Computed values

- monoclinic As2Se3 (P21/c): diffusion Monte Carlo on cohesion (with LDA's fixed nodes) diffusion Monte Carlo cohesive energy 2.76 eV/atom; vs measured: As2Se3 (phase not stated): cohesive energy 2.93 eV per atom (heats of formation)